First-principles data

r²SCAN predicts that Ca2AgIn (P4/mmm, no. 123) has a mean Bader charge (Ca) of 1.32 e, a mean Bader charge (Ag) of -1.23 e and a mean Bader charge (In) of -1.41 e.